Computed values

crystal & space group & case & theory & remark & result \\
\hline
AsCuFSr & P4/nmm, No. 129 & [100]–[001] shear strain: +1.12% & DFT-r2SCAN & without LO-TO splitting & top optical phonon 295 cm⁻¹ \\
ordered InP$_{0.75}$As$_{0.25}$ & Pmm2, No. 25 & - & DFT-PBEsol & - & calculated smallest direct gap 0.287 eV \\